DFT results

Mg6Ir2Rh [P-3m1], (0001) surface plane, t_film = 8.4 Å by vdW-DF2 => electronic density of states near the Fermi level (within about 0.2 eV) 0.427 states/eV per atom
rutile ruthenium oxide, (100) surface plane, t_film = 4.5 Å by DFT (LDA) => electronic density of states near the Fermi level (within about 0.2 eV) 0.961 states/eV per atom
AgBrCl [Cm], sheet, 2 layers by HISS => electronic density of states near the Fermi level (within about 0.2 eV) 0.593 states/eV per atom
Cu2Al3 [P-3m1], (11-20) surface plane, t_film = 4.1 Å by HISS => electronic density of states near the Fermi level (within about 0.2 eV) 0.260 states/eV per atom
RhPt4Al5 [P4/m], (101) surface, 8.5 Å film by DFT-r2SCAN => electronic density of states near the Fermi level (within about 0.2 eV) 0.338 states/eV per atom
HfCu2In, (110) film, about 9 Å thick by DFT-PBEsol => electronic density of states near the Fermi level (within about 0.2 eV) 0.465 states/eV per atom
Hf2O [Pnnm], (010) surface, 8.5 Å film by r2SCAN+D3(BJ) => electronic density of states near the Fermi level (within about 0.2 eV) 0.916 states/eV per atom
Pd2Au2Bi, (100) surface slab, ~14 Å thick, indexed on the ordered crystal's axes, outermost Au replaced by Pt by optPBE-vdW (remark: doubtful: the cells may differ in a second way, such as a distortion that only some of them made, so their differences needn't come from the stated change) => electronic density of states near the Fermi level (within about 0.2 eV) 0.568 states/eV per atom
Sc2NiIn2Sn4 [Cmmm], (100) surface, 6.3 Å film by DFT-r2SCAN => electronic density of states near the Fermi level (within about 0.2 eV) 0.645 states/eV per atom
Co6Ga5Al [Cmmm], (010) surface, 18.1 Å film by DFT-r2SCAN => electronic density of states near the Fermi level (within about 0.2 eV) 0.508 states/eV per atom
BaSr4Ca [P4/mmm] by mBEEF => electronic density of states near the Fermi level (within about 0.2 eV) 1.209 states/eV per atom
Y2SiSe [I41/amd], (101) surface, 10.3 Å film by DFT (LDA) => electronic density of states near the Fermi level (within about 0.2 eV) 0.198 states/eV per atom
Cu4ZnAl [C2/m] by DFT-r2SCAN => electronic density of states near the Fermi level (within about 0.2 eV) 0.255 states/eV per atom
Sc4Ga2O [I4/mmm], (100) surface plane, t_film = 10.4 Å by SOGGA => electronic density of states near the Fermi level (within about 0.2 eV) 0.801 states/eV per atom
Hf2MnRh [P4/mmm], (110) surface, 11.2 Å film by DFT-r2SCAN => electronic density of states near the Fermi level (within about 0.2 eV) 0.469 states/eV per atom, DOS spin polarization near E_F -19.37 %, largest single-site spin moment (m_max) 3.581 μB
fluorite-type AuGa2, (111) surface plane, t_film = 14.0 Å by WC => electronic density of states near the Fermi level (within about 0.2 eV) 0.380 states/eV per atom
Co5Al [P-62m], (10-10) surface plane, t_film = 3.7 Å by DFT-HSE06 (remark: doubtful: the cells may be in different spin or electronic states, so their differences needn't come from the stated change) => electronic density of states near the Fermi level (within about 0.2 eV) 0.281 states/eV per atom, DOS spin polarization near E_F -4.48 %, largest single-site spin moment (m_max) 2.195 μB
Nb2Si [I4/mcm], (100) surface plane, t_film = 12.3 Å by DFT (LDA) => electronic density of states near the Fermi level (within about 0.2 eV) 0.902 states/eV per atom
SrAu2Zn2 [P4/nmm], (100) surface plane, t_film = 6.8 Å by DFT (LDA) (remark: doubtful: the k-mesh, or the interpolation on it, may be too coarse) => electronic density of states near the Fermi level (within about 0.2 eV) 0.339 states/eV per atom
Ba4Mg5Y, (110) surface slab, ~12 Å thick, indexed on the ordered crystal's axes, outermost Ba replaced by La by DFT-PBEsol => electronic density of states near the Fermi level (within about 0.2 eV) 1.200 states/eV per atom
Sc2CoGa [Fm-3m], (110) surface plane, t_film = 4.5 Å by SOGGA (remark: not the ground state) => electronic density of states near the Fermi level (within about 0.2 eV) 0.908 states/eV per atom, largest single-site spin moment (m_max) 0.000 μB
Ag2InSe2S [Cc], (010) surface plane, t_film = 12.5 Å by DFT-r2SCAN => electronic density of states near the Fermi level (within about 0.2 eV) 0.648 states/eV per atom
L12 Pt3In, (311) surface plane, t_film = 4.8 Å by DFT-PBEsol => electronic density of states near the Fermi level (within about 0.2 eV) 1.046 states/eV per atom
SrAgIn [P-62m], (10-10) surface plane, t_film = 13.5 Å by EV93 => electronic density of states near the Fermi level (within about 0.2 eV) 0.615 states/eV per atom
MgSc2Hf [R-3m], (10-10) surface plane, t_film = 4.6 Å by DFT-HSE06 => electronic density of states near the Fermi level (within about 0.2 eV) 1.096 states/eV per atom
TiNiZnIn [F-43m], (110) surface plane, t_film = 4.4 Å by DFT (LDA) => electronic density of states near the Fermi level (within about 0.2 eV) 1.097 states/eV per atom
BaPdZnAl [R3m], (11-20) surface plane, t_film = 10.9 Å by TASK => electronic density of states near the Fermi level (within about 0.2 eV) 0.516 states/eV per atom
Fe4Pt3Ni [P4/mmm], (110) surface plane, t_film = 5.6 Å by DFT (LDA) => electronic density of states near the Fermi level (within about 0.2 eV) 1.017 states/eV per atom, DOS spin polarization near E_F -54.59 %, largest single-site spin moment (m_max) 3.185 μB
LaPt4CuGa2 [R-3m], (11-20) surface plane, t_film = 4.2 Å by DFT-HSE06 (remark: doubtful) => electronic density of states near the Fermi level (within about 0.2 eV) 0.388 states/eV per atom
LaGa3 [C2/m] by r2SCAN+SOC => electronic density of states near the Fermi level (within about 0.2 eV) 0.209 states/eV per atom
La2NiSn4 [Amm2], (110) surface plane, t_film = 8.0 Å by r2SCAN+rVV10 => electronic density of states near the Fermi level (within about 0.2 eV) 0.631 states/eV per atom
Cu3Au-type Ni3In, (311) surface plane, t_film = 5.6 Å by DFT-r2SCAN => electronic density of states near the Fermi level (within about 0.2 eV) 0.813 states/eV per atom, DOS spin polarization near E_F -48.20 %, largest single-site spin moment (m_max) 0.649 μB